Simulation summary

formula; case; method; remark; N_s↑ − N_s↓ in the atom's PAW sphere [electrons]; atomic p spin population (PAW sphere) [electrons]; net spin of d character in the atom's projector augmented-wave sphere [electrons]
amorphous form of InGaZnO4; "In atom (neighbours O at 2.09, 2.17, 2.19, 2.20, 2.33 and 2.60 Å; nearest metal Ga at 3.13 Å; 4.62 Å from the defect) at an O vacancy (charge +1; the missing O was bonded to 1 In, 1 Ga and 2 Zn; nearest metals Ga at 1.8 Å, Zn at 2.1 Å, Zn at 2.1 Å, In at 2.7 Å and In at 3.2 Å)"; LAK on r2SCAN geometries; "a learned potential made the glass; this form is never the stable one in HSE06"; 0.001; 0.001; 0.000